1. In-Ga-O in the amorphous phase (In:Ga at. ratio 1:5), Ga atom (with a share of the trapped electrons; neighbours O at 1.81, 1.89 and 1.91 Å; nearest metal In at 2.48 Å; 2.23 Å from the defect) at an O vacancy holding one H (charge -1; as H on metal; the missing O was bonded to 1 In and 2 Ga; nearest metals In at 1.8 Å, Ga at 2.0 Å, Ga at 2.2 Å, Ga at 3.3 Å and Ga at 3.5 Å): r²SCAN ΔSCF (remark: not checked against measurements; a learned potential made the glass; metals trap two of the electrons, and in HSE06 such forms are almost never as stable as charge +1; without the cell's charged background, about 0.2 eV higher per unit of positive charge) ΔEB(Ga 2p) with respect to the pristine-film Ga average -0.51 eV
2. N2 adsorbate on Ru(0001) predosed with 0.6 p-cymene per square nanometre, 1.59 nm² cell, cymene: p-cymene: r²SCAN+rVV10//rev-vdW-DF2 (remark: the same calculation in rev-vdW-DF2 missed its lab check on clean surfaces; the clean surface's cell may differ in width) ΔΔE_ads vs. clean surface (positive = weaker binding) 0.00 eV